Calculated properties

Formula; Space group; Case; Theory; Result
Ag3InF6; P-31c, no. 163; -; r²SCAN+rVV10; mean electron effective mass 0.46 electron masses
CsY4SnSe4; R-3m, no. 166; -; DFT-r2SCAN; formation energy -1.8 eV per atom
La7Ti8Sb8AsO48; P3, no. 143; -; DFT-HSE06; static dielectric constant 20
Sc2TeS2; R-3m, no. 166; -; DFT-r2SCAN; bulk modulus 25 GPa
Ba4Mn3Ga(P2O7)4; P1; -; r²SCAN+U; computed band gap 1.2 eV
(10-14) MgSiN2 surface; R-3m, no. 166; -; DFT-r2SCAN; surface energy 1.1 J/m²
Pt3InGe5; Imm2, no. 44; -; DFT-r2SCAN; formation energy -0.3 eV per atom
(001) Ta4Nb3WSi16 surface; P222, no. 16; -; DFT-r2SCAN; surface energy 2.2 J/m²
Mg6GeSe8; Fm-3m, no. 225; -; r²SCAN+rVV10; "shear modulus 40 GPa; Young's modulus 98 GPa"
Ca15Mg6Sb4As2S12; C2/m; -; r²SCAN+rVV10; bulk modulus 49 GPa
HgW2Se2S2; P-3m1, no. 164; -; r²SCANh; net magnetic moment 0.0 μB per atom
CdS2; Pnnm; -; DFT-r2SCAN; "density 4.48 g/cm³; cohesive energy 2.78 eV/atom"
Ti2MoSi(PO4)6; R3, no. 146; -; r²SCAN+U+rVV10; net magnetic moment 0.0 μB per atom
(101) CaY3ZnInSe8 surface; Pmn21, no. 31; -; r²SCAN+rVV10; surface energy 0.7 J/m²
NiAs-type IrSb; -; point defect H_i; DFT-r2SCAN; change of the cell's net moment with one H atom added 0.00 μB
Sc5Zr3; Amm2, no. 38; -; DFT-r2SCAN; volume 24 Å³ per atom